r2SCAN+U gives the (01-12) surface of Sr3YCoO6 (R-3c) (ending in half a plane of Co over O) an outward displacement of the outermost Co atoms relative to the slab centre of -0.12 angstrom.
r2SCAN predicts that the (10-11) face of AlZn2RhY4 (R-3m, No. 166) (terminated by a half layer of Al, with Y beneath) has an outward displacement of the outermost Al atoms relative to the slab centre of -0.26 angstrom.
r2SCAN gives the (010) face of Ba2GeO4 (P2_1/c, No. 14) (terminated by a half layer of Ba2O2, with Ba, 2 O, GeO, GeO, 2 O, Ba and Ba2O2 beneath) an outward displacement of the outermost Ba atoms relative to the slab centre of -0.14 angstrom and an outward displacement of the outermost O atoms relative to the slab centre of -0.13 angstrom.
r2SCAN gives the (001) face of tetragonal ZrOS (S-terminated, with Zr beneath) an outward displacement of the outermost S atoms relative to the slab centre of 0.11 angstrom.
r2SCAN predicts that the (100) face of pyrochlore Ru2Y2O7 (terminated by a half layer of Y2Ru2, with O beneath) has an outward displacement of the outermost Y atoms relative to the slab centre of -0.44 angstrom and an outward displacement of the outermost Ru atoms relative to the slab centre of -0.93 angstrom.
r2SCAN gives the (103) face of Rh2YSi2 (I4/mmm, No. 139) (Rh-terminated, with Si beneath) an outward displacement of the outermost Rh atoms relative to the slab centre of -0.22 angstrom.
r2SCAN gives the (001) face of AlGa2InO6 (C2/c, No. 15) (O-terminated, with 2 O beneath) an outward displacement of the outermost O atoms relative to the slab centre of 0.06 angstrom.
r2SCAN gives the (110) face of Th3Si2 (P4/mbm, No. 127) (terminated by a half layer of Th, with Th beneath) an outward displacement of the outermost Th atoms relative to the slab centre of -0.21 angstrom.
r2SCAN gives the (100) surface of WFe4Pt (F-43m) (ending in half a plane of Pt over 2 Fe) an outward displacement of the outermost Pt atoms relative to the slab centre of -0.36 angstrom.
r2SCAN+rVV10 predicts that the (111) surface of SnTe (Pm-3m) (ending in half a plane of Te over Sn) has an outward displacement of the outermost Te atoms relative to the slab centre of 1.06 angstrom.
r2SCAN gives the (010) face of BiBa3O6 (P2_1/c, No. 14) (O-terminated, with O and BaO beneath) an outward displacement of the outermost O atoms relative to the slab centre of -0.53 angstrom.
r2SCAN+rVV10 gives the (201) surface of SrLa3Te4 (Cmmm) (ending in SrLa3Te4 over SrLa3Te4) an outward displacement of the outermost La atoms relative to the slab centre of -0.24 angstrom and an outward displacement of the outermost Sr atoms relative to the slab centre of -0.09 angstrom.
r2SCAN predicts that the (110) surface of LuRh3B (Pm-3m) (ending in half a plane of Rh over LuRhB) has an outward displacement of the outermost Rh atoms relative to the slab centre of -0.20 angstrom.
r2SCAN+rVV10 predicts that the (100) surface of Ba2ZnS3 (Pnma) (ending in Zn over S) has an outward displacement of the outermost Zn atoms relative to the slab centre of -0.41 angstrom.
r2SCAN+U predicts that the (210) surface of RbMnCl3 (Pm-3m) (ending in half a plane of RbCl over MnCl2) has an outward displacement of the outermost Cl atoms relative to the slab centre of 0.04 angstrom and an outward displacement of the outermost Rb atoms relative to the slab centre of -0.30 angstrom.
r2SCAN predicts that the (001) face of NiCoCaSi2 (I-4m2, No. 119) (terminated by a half layer of Ca, with Si beneath) has an outward displacement of the outermost Ca atoms relative to the slab centre of -0.16 angstrom.